{"compound": "product complex of the gas-phase ligand exchange Mo(N(CH3)2)4 + SiH2Cl2 → Mo(N(CH3)2)3Cl + SiH2ClN(CH3)2", "system": "in the singlet electronic state", "method": "r²SCAN-D4//ωB97X-D3(BJ)", "remark": "not checked against measurements", "enthalpy at 298 K relative to the separated reactants [kJ/mol]": -66.0}
{"compound": "InGaZnO4 quenched into the amorphous state at 270 K ps⁻¹", "system": "O atom (bonded to 1 In and 2 Ga at 1.87 to 2.15 Å), pristine, quenched model 8", "method": "r²SCAN with semicore states", "remark": "such values missed their lab check; a learned potential made the glass", "quadrupole coupling C_Q of ¹⁷O [MHz]": 5.70}
{"compound": "Si(OH)2F-CH2SiH3(aq)", "system": "before the bond indicated by the dash is attacked", "method": "ωB97M-V/SMD//B3LYP-D4", "Si-C Wiberg bond order (bond to the leaving group)": 0.81, "intrinsic atomic orbital charge on the central Si [e]": 1.91, "intrinsic atomic orbital charge on the leaving C [e]": -1.15, "HOMO energy [eV]": -11.272, "LUMO energy (may be a diffuse state) [eV]": 0.721}
{"compound": "Si(100)-(2×1), with one H on each dimer atom", "system": "etch step (*Si)SiCl3 + HCl(g) → *SiH + SiCl4(g) (HCl breaking the last Si-Si back bond; once the site has reacted with 2 HCl), 1.18 nm² cell", "method": "ωB97M-V//r²SCAN+rVV10", "remark": "r2SCAN+rVV10 missed its lab check on barriers; a lower path may exist; other bonds change too", "activation barrier (from the adsorbed state) [eV]": 2.53, "transition-state energy (relative to the separated reactants) [eV]": 2.35, "reverse barrier (from the adsorbed products) [eV]": 1.88}